Simulation summary

* Si–N bond cleavage in the silicon oxynitride cluster model Si(OSiH3)3-NHSiH3 by H2F3⁻ in aqueous solution, 3 additional explicit H₂O, etchant at 1 mol L⁻¹, associative reaction path: ωB97M-V/SMD//B3LYP-D4 (remark: this method missed its lab check) relative Gibbs energy of the post-reaction complex (25 °C, separated reactants as zero) -26.9 kJ/mol
* the aqueous cleavage of the Si-N bond of Si(NH2)(OH)2-NH2 (a cluster model of silicon nitride) by H2PO4⁻, 3 further explicit waters, etchant at 1 mol/L, associative path: ωB97M-V/SMD//B3LYP-D4 (remark: this method missed its lab check) relative Gibbs energy of the post-reaction complex (25 °C, separated reactants as zero) -69.9 kJ/mol
* aqueous cleavage of the Ge-Ge bond of Ge(OH)3-GeH3 (a cluster model of germanium) by F⁻ with NH4⁺, 3 additional explicit water molecules, 1 M preassociated etchant, associative pathway: r²SCAN-D4/SMD//B3LYP-D4 (remark: this method missed its lab check) relative Gibbs energy of the post-reaction complex (25 °C, separated reactants as zero) 40.6 kJ/mol
* cleavage of the Hf–O bond by aqueous HF2⁻ in the Hf(OH)F2-OHf(OH)3 cluster model of HfO2, plus 3 explicit H2O, etchant conc. 1 M, route beginning with attachment of the incoming group to the metal: ωB97M-V/SMD//B3LYP-D4 (remark: this method missed its lab check; includes the metal's uptake of water; the metal may hold too few waters; forms with a further bridge, which can be much lower, were left out) relative Gibbs energy of the post-reaction complex (25 °C, separated reactants as zero) -187.0 kJ/mol
* aqueous Si(OH)3-OSi(OSiH3)3 + H3PO4 reaction (Si–O cleavage, SiO2 cluster model), 3 additional explicit H₂O, etchant at 1 mol L⁻¹, associative reaction path: ωB97M-V/C-PCM//B3LYP-D4 (remark: this method missed its lab check) relative Gibbs energy of the post-reaction complex (25 °C, separated reactants as zero) 32.7 kJ/mol
* cleavage of the Mo–O bond by aqueous HF2⁻ in the MoO2(OH)-OMoO2OH cluster model of MoO3, plus 6 explicit H2O, etchant conc. 1 M, route beginning with attachment of the incoming group to the metal: ωB97M-V/C-PCM//B3LYP-D4 (remark: this method missed its lab check; includes the metal's uptake of water; the metal may hold too few waters; forms with a further bridge, which can be much lower, were left out) relative Gibbs energy of the post-reaction complex (25 °C, separated reactants as zero) -74.5 kJ/mol
* the aqueous cleavage of the Si-N bond of SiF3-NHSiH3 (a cluster model of silicon nitride) by acid hydrolysis with H3O⁺, 3 further explicit waters, etchant at 1 mol/L, associative path: DLPNO-CCSD(T)/CBS//B3LYP-D4 plus ωB97M-V/SMD solvation (remark: this method missed its lab check) relative Gibbs energy of the post-reaction complex (25 °C, separated reactants as zero) -19.8 kJ/mol
* the aqueous cleavage of the Ge-O bond of Ge(OH)3-OSiH3 (a cluster model of SiGe's oxide) by water, 6 further explicit waters, in pure water, associative path: LC-ωPBE-D3(BJ)/SMD//B3LYP-D4 (remark: this method missed its lab check) relative Gibbs energy of the post-reaction complex (25 °C, separated reactants as zero) 21.2 kJ/mol
* reaction of SiF3–OSiF3 (model compound for SiO2) with HF and the H3O⁺ ion that cleaves the Si–O linkage in water, 3 additional explicit water molecules, 1 M preassociated etchant, associative pathway: r²SCAN-D4/SMD//B3LYP-D4 (remark: this method missed its lab check) relative Gibbs energy of the post-reaction complex (25 °C, separated reactants as zero) 25.3 kJ/mol
* OH⁻-induced cleavage of the Si-C bond of SiF3-CH2NH2 in water (cluster model of an as-deposited or plasma-treated low-k film), 3 additional explicit H₂O, etchant at 1 mol L⁻¹, associative reaction path: PBE0-D3(BJ)/SMD//B3LYP-D4 (remark: this method missed its lab check) relative Gibbs energy of the post-reaction complex (25 °C, separated reactants as zero) -163.3 kJ/mol
* splitting of the B–O bond of B(OH)2-OSi(OH)3 (a molecular model of borosilicate glass) on reaction with HF in water, 4 additional explicit H₂O, etchant at 1 mol L⁻¹, associative reaction path: LC-ωPBE-D3(BJ)/SMD//B3LYP-D4 (remark: this method missed its lab check) relative Gibbs energy of the post-reaction complex (25 °C, separated reactants as zero) 24.9 kJ/mol
* HF-induced Ti–O bond scission in Ti(OSiH3)2(OH)-OSiH3 (a cluster representing titanium silicate) in water, plus 3 explicit H2O, etchant conc. 1 M, route beginning with attachment of the incoming group to the metal: ωB97M-V/C-PCM//B3LYP-D4 (remark: this method missed its lab check; includes the metal's uptake of water; the metal may hold too few waters; forms with a further bridge, which can be much lower, were left out) relative Gibbs energy of the post-reaction complex (25 °C, separated reactants as zero) -9.4 kJ/mol
* the aqueous cleavage of the In-Sb bond of InCl2(H2O)-SbH2 (a cluster model of InSb) by H3PO4, 3 further explicit waters, etchant at 1 mol/L, a path on which the metal first binds the new group: ωB97M-V/SMD//B3LYP-D4 (remark: this method missed its lab check; includes the metal's uptake of water; the metal may hold too few waters) relative Gibbs energy of the post-reaction complex (25 °C, separated reactants as zero) 30.0 kJ/mol